Calculations on a Cl atom (bonded to 3 Ru of the surface) of reacted MoOCl4 (split into Cl3MoO (on O and Ru) and Cl (on Ru)) on Ru(0001), with a quarter layer of O in hcp hollows (2×2) (coverage 0.99 per nm²) with PBEsol ΔSCF on r2SCAN+rVV10 geometries (remark: not checked against measurements; other products may be lower) yield a core-level Cl 2p3/2 binding-energy shift (relative to Cl bonded to Mo in gaseous MoOCl4, after adding the adsorbate-free surface's work function) of -1.93 eV.
With RPBE ΔSCF on r2SCAN+rVV10 geometries, we obtain for a Cl atom (bonded to 3 W of the surface) of the adsorbed product of the step MoCl5 → MoCl4* + Cl* on clean (110) surface of tungsten (coverage 0.88 × 10¹⁴ cm⁻²) (remark: not checked against measurements; the product may have lower forms) a core-level Cl 2p3/2 binding-energy shift (relative to Cl bonded to H in gaseous HCl, after adding the adsorbate-free surface's work function) of -3.15 eV.
Calculations on a Cl atom (bonded to Si; one of 2 alike) of intact adsorbed SiCl2 on β-Si3N4 (0001) facet functionalized with NH2 at 6.0/nm² and NH at 6.0/nm² (coverage 0.67 × 10¹⁴ cm⁻²) with r2SCAN ΔSCF on r2SCAN+rVV10 geometries (remark: not checked against measurements; at best metastable, as a reacted form is lower) yield a core-level Cl 2p3/2 binding-energy shift (relative to Cl bonded to Si in gaseous SiCl2) of -3.47 eV, an initial-state part of the Cl 2p3/2 shift (relative to Cl bonded to Si in gaseous SiCl2) of -2.36 eV and a final-state (screening) part of the Cl 2p3/2 shift (relative to Cl bonded to Si in gaseous SiCl2) of -1.11 eV.
With r2SCAN ΔSCF on r2SCAN+rVV10 geometries, we obtain for a Cl atom (bonded to 2 Zn of the surface) of the adsorbed product of the step MoO2Cl2 → MoO2Cl* + Cl* on pristine wurtzite ZnO(10-10) (coverage 0.75 × 10¹⁴ cm⁻²) (remark: not checked against measurements; the product may have lower forms) a core-level Cl 2p3/2 binding-energy shift (relative to Cl bonded to Mo in gaseous MoO2Cl2) of -2.75 eV, an initial-state part of the Cl 2p3/2 shift (relative to Cl bonded to Mo in gaseous MoO2Cl2) of -1.40 eV and a final-state (screening) part of the Cl 2p3/2 shift (relative to Cl bonded to Mo in gaseous MoO2Cl2) of -1.35 eV.
Calculations on a Cl atom (bonded to Si, and to Ru of the surface) of intact adsorbed SiMe3Cl on clean (110)-oriented RuAl surface (coverage 1.00 × 10¹⁴ cm⁻²) with RPBE ΔSCF on r2SCAN+rVV10 geometries (remark: not checked against measurements; at best metastable, as a reacted form is lower) yield a core-level Cl 2p3/2 binding-energy shift (relative to Cl bonded to Si in gaseous SiMe3Cl, after adding the adsorbate-free surface's work function) of -0.77 eV.
With HSE06 ΔSCF on r2SCAN+rVV10 geometries, we obtain for a Cl atom (bonded to Hf; accepting an H bond from O; one of 4 alike) of intact adsorbed HfCl4 on hydroxylated MgO(111), with 13.1 bridging OH per nm² (coverage 1.09 per nm²) (remark: not checked against measurements) a core-level Cl 2p3/2 binding-energy shift (relative to Cl bonded to Hf in gaseous HfCl4) of -5.53 eV.
With r2SCAN ΔSCF on r2SCAN+rVV10 geometries, we obtain for a Cl atom (bonded to 3 Ir of the surface) of reacted InCl3 (split into Cl2In (on Ir) and Cl (on Ir)) on bare Ir(111) (coverage 0.98 per nm²) (remark: not checked against measurements; other products may be lower) a core-level Cl 2p3/2 binding-energy shift (relative to Cl bonded to In in gaseous InCl3, after adding the adsorbate-free surface's work function) of -1.64 eV, an initial-state part of the Cl 2p3/2 shift (relative to Cl bonded to In in gaseous InCl3, after adding the adsorbate-free surface's work function) of 1.71 eV and a final-state (screening) part of the Cl 2p3/2 shift (relative to Cl bonded to In in gaseous InCl3, after adding the adsorbate-free surface's work function) of -3.35 eV.
With RPBE ΔSCF on r2SCAN+rVV10 geometries, we obtain for a Cl atom (bonded to 3 Mo of the surface; one of 2 alike) of the adsorbed product of the step MoO2Cl* → MoO2* + Cl* (earlier: MoO2Cl2 dissociates at its bond to Cl) on clean (110) surface of molybdenum (coverage 0.89 × 10¹⁴ cm⁻²) (remark: not checked against measurements; the product may have lower forms) a core-level Cl 2p3/2 binding-energy shift (relative to Cl bonded to Mo in gaseous MoO2Cl2, after adding the adsorbate-free surface's work function) of -2.53 eV.
Calculations on a Cl atom (in Cl3MoO; bonded to Mo, and to Ti of the surface) of reacted MoOCl4 (split into Cl3MoO (on O and Ti) and Cl (on Ti)) on bare (101) surface of anatase TiO2 (coverage 0.86 × 10¹⁴ cm⁻²) with HSE06 ΔSCF on r2SCAN+rVV10 geometries (remark: not checked against measurements; other products may be lower) yield a core-level Cl 2p3/2 binding-energy shift (relative to Cl bonded to Mo in gaseous MoOCl4) of -1.76 eV.
With PBEsol ΔSCF on r2SCAN+rVV10 geometries, we obtain for a Cl atom (bonded to Ta) of intact adsorbed TaCl5 on clean (111) surface of rhodium (coverage 1.01 × 10¹⁴ cm⁻²) (remark: not checked against measurements; a charge-transfer final state, so the main line may lie higher) a core-level Cl 2p3/2 binding-energy shift (relative to Cl bonded to Ta in gaseous TaCl5, 2.27 Å from its heavy neighbour, after adding the adsorbate-free surface's work function) of -3.12 eV.
Calculations on a Cl atom (bonded to Si of the surface; one of 2 alike) of reacted Cl2 (split into 2 × Cl (on Si)) on Si(100)-(2×1):H,OH with one of each on every dimer and all OH along the same edge of the row (coverage 0.85 × 10¹⁴ cm⁻²) with HSE06 ΔSCF on r2SCAN+rVV10 geometries (remark: not checked against measurements; other products may be lower) yield a core-level Cl 2p3/2 binding-energy shift (relative to Cl bonded to Cl in gaseous Cl2) of -4.11 eV.
Calculations on a Cl atom (bonded to In of the surface; accepting an H bond from O) of reacted HCl (split into Cl (on In) and H (on O)) on a-InGaZnO4 with OH coverage of 6.9 nm⁻² (coverage 0.86 × 10¹⁴ cm⁻²) with PBEsol ΔSCF on r2SCAN+rVV10 geometries (remark: not checked against measurements; one small patch, and a learned potential made the glass; the surface is metastable, as it has a lower form; other products may be lower) yield a core-level Cl 2p3/2 binding-energy shift (relative to Cl bonded to H in gaseous HCl) of -3.92 eV.
Calculations on a Cl atom (bonded to Si) of intact adsorbed SiCl4 on hydroxylated monoclinic HfO2(-111) surface (2.3 terminal OH/nm², 2.3 bridging OH/nm²) (coverage 0.76 × 10¹⁴ cm⁻²) with PBEsol ΔSCF on r2SCAN+rVV10 geometries (remark: not checked against measurements; at best metastable, as a reacted form is lower) yield a core-level Cl 2p3/2 binding-energy shift (relative to Cl bonded to Si in gaseous SiCl4) of -1.84 eV.
Calculations on a Cl atom (bonded to Ge of the surface) of reacted SiHCl3 (split into Cl2HSi (on Ge) and Cl (on Ge)) on adsorbate-free Ge(100) with buckled Ge-Ge dimers in a p(2×2) arrangement (coverage 0.78 × 10¹⁴ cm⁻²) with r2SCAN ΔSCF on r2SCAN+rVV10 geometries (remark: not checked against measurements; other products may be lower) yield a core-level Cl 2p3/2 binding-energy shift (relative to Cl bonded to Si in gaseous SiHCl3) of -3.47 eV, an initial-state part of the Cl 2p3/2 shift (relative to Cl bonded to Si in gaseous SiHCl3) of -1.02 eV and a final-state (screening) part of the Cl 2p3/2 shift (relative to Cl bonded to Si in gaseous SiHCl3) of -2.45 eV.
Calculations on a Cl atom (bonded to Si of the surface) of reacted MoCl5 (split into Cl4Mo (on Ni and Si) and Cl (on Si)) on bare NiSi(010), in the setting Pnma, whose b is the shortest axis (coverage 0.89 per nm²) with r2SCAN ΔSCF on r2SCAN+rVV10 geometries (remark: not checked against measurements; the thin slab distorts; the surface is metastable, as it has a lower form; other products may be lower) yield a core-level Cl 2p3/2 binding-energy shift (relative to Cl bonded to H in gaseous HCl, after adding the adsorbate-free surface's work function) of -4.21 eV, an initial-state part of the Cl 2p3/2 shift (relative to Cl bonded to H in gaseous HCl, after adding the adsorbate-free surface's work function) of -0.45 eV and a final-state (screening) part of the Cl 2p3/2 shift (relative to Cl bonded to H in gaseous HCl, after adding the adsorbate-free surface's work function) of -3.76 eV.
With HSE06 ΔSCF on r2SCAN+rVV10 geometries, we obtain for a Cl atom (in Cl3GaHHfO2; bonded to Hf; one of 3 alike) of the adsorbed product of the step Ga-O-H* + HfCl4 → Ga-O-HfCl3* + HCl (earlier: GaMe3 binds at O-H and loses Me as CH4, then H2O replaces the grafted group's Me with OH, releasing CH4 (twice)) on silanol-terminated SiO2 (α-cristobalite, (101) face) with 4.9 single ≡Si–OH sites per nm² (coverage 0.61 × 10¹⁴ cm⁻²) (remark: not checked against measurements; the product may have lower forms) a core-level Cl 2p3/2 binding-energy shift (relative to Cl bonded to Hf in gaseous HfCl4) of -1.80 eV.
Calculations on a Cl atom (in Cl2Hf; bonded to Hf, and to Ti of the surface; one of 2 alike) of the adsorbed product of the step HfCl3* → HfCl2* + Cl* (earlier: HfCl4 dissociates at its bond to Cl) on clean (100)-oriented TiN surface (coverage 0.86 × 10¹⁴ cm⁻²) with r2SCAN ΔSCF on r2SCAN+rVV10 geometries (remark: not checked against measurements; the product may have lower forms) yield a core-level Cl 2p3/2 binding-energy shift (relative to Cl bonded to Hf in gaseous HfCl4, after adding the adsorbate-free surface's work function) of -3.78 eV, an initial-state part of the Cl 2p3/2 shift (relative to Cl bonded to Hf in gaseous HfCl4, after adding the adsorbate-free surface's work function) of -1.58 eV and a final-state (screening) part of the Cl 2p3/2 shift (relative to Cl bonded to Hf in gaseous HfCl4, after adding the adsorbate-free surface's work function) of -2.20 eV.
Calculations on a Cl atom (in ClZn; bonded to Zn) of reacted ZnCl2 (split into ClZn (on Cu) and Cl (on Cu)) on bare Cu(111) (coverage 1.14 per nm²) with RPBE ΔSCF on r2SCAN+rVV10 geometries (remark: not checked against measurements; other products may be lower; a charge-transfer final state, so the main line may lie higher) yield a core-level Cl 2p3/2 binding-energy shift (relative to Cl bonded to Zn in gaseous ZnCl2, after adding the adsorbate-free surface's work function) of -3.60 eV.
Calculations on a Cl atom (in Cl3Si; bonded to Si; Cl-Si 2.04 Å) of reacted SiCl4 (split into Cl3Si (on F) and Cl (on Al)) on AlN(0001), with three F for every four top Al atoms (coverage 1.00 per nm²) with r2SCAN ΔSCF on r2SCAN+rVV10 geometries (remark: not checked against measurements; the slab has an unscreened polarization field; other products may be lower) yield a core-level Cl 2p3/2 binding-energy shift (relative to Cl bonded to Si in gaseous SiCl4) of 0.37 eV, an initial-state part of the Cl 2p3/2 shift (relative to Cl bonded to Si in gaseous SiCl4) of 1.60 eV and a final-state (screening) part of the Cl 2p3/2 shift (relative to Cl bonded to Si in gaseous SiCl4) of -1.23 eV.
With PBEsol ΔSCF on r2SCAN+rVV10 geometries, we obtain for a Cl atom (bonded to 3 Co of the surface; one of 2 alike) of reacted SiCl4 (split into Cl2Si (on Co) and 2 × Cl (on Co)) on clean (0001) surface of cobalt (coverage 1.19 × 10¹⁴ cm⁻²) (remark: not checked against measurements; other products may be lower) a core-level Cl 2p3/2 binding-energy shift (relative to Cl bonded to Si in gaseous SiCl4, after adding the adsorbate-free surface's work function) of -2.89 eV.
With HSE06 ΔSCF on r2SCAN+rVV10 geometries, we obtain for a Cl atom (in Cl2MoO2; bonded to Mo) of reacted MoO2Cl2 (split into ClMoO2 (on Ga and N) and Cl (on Ga)) on clean (10-10)-oriented GaN surface (coverage 1.01 × 10¹⁴ cm⁻²) (remark: not checked against measurements; other products may be lower; less sure, as electrons probably drifted into a level that the hole pulls down) a core-level Cl 2p3/2 binding-energy shift (relative to Cl bonded to Mo in gaseous MoO2Cl2) of -2.40 eV.
With RPBE ΔSCF on r2SCAN+rVV10 geometries, we obtain for a Cl atom (in Cl3Hf; bonded to Hf) of reacted HfCl4 (split into Cl3Hf (on Co and Si) and Cl (on Co and Si)) on adsorbate-free (111) surface of CoSi2 with Si/Co/Si as its top three atomic layers (coverage 0.91 × 10¹⁴ cm⁻²) (remark: not checked against measurements; other products may be lower) a core-level Cl 2p3/2 binding-energy shift (relative to Cl bonded to Hf in gaseous HfCl4, after adding the adsorbate-free surface's work function) of -2.63 eV.
With PBEsol ΔSCF on r2SCAN+rVV10 geometries, we obtain for a Cl atom (in Cl3Hf; bonded to Hf; one of 3 alike) of the adsorbed product of the step HfCl4 → HfCl3* + Cl* on clean (111) surface of aluminum (coverage 0.91 × 10¹⁴ cm⁻²) (remark: not checked against measurements; the product may have lower forms) a core-level Cl 2p3/2 binding-energy shift (relative to Cl bonded to Hf in gaseous HfCl4, after adding the adsorbate-free surface's work function) of -3.19 eV.
Calculations on a Cl atom (in AlCl; bonded to Al) of the adsorbed product of the step O-H* + O-AlMeCl* → (O)2AlCl* + CH4 (earlier: AlMe2Cl monomer binds at O-H and loses Me as CH4) on hydroxylated α-Al2O3(0001) (15.3 bridging OH/nm²) (coverage 0.73 × 10¹⁴ cm⁻²) with PBEsol ΔSCF on r2SCAN+rVV10 geometries (remark: not checked against measurements; the product may have lower forms) yield a core-level Cl 2p3/2 binding-energy shift (relative to Cl bonded to Al in gaseous AlMe2Cl) of -2.14 eV.